- AlFeNa2O4 (Pc, monoclinic): r²SCAN+U magnetic moment per atom 0.00 μB per atom
- Al3PtNd (I4mm, tetragonal): r2SCAN (remark: 4f moments left out) magnetic moment per atom 0.00 μB per atom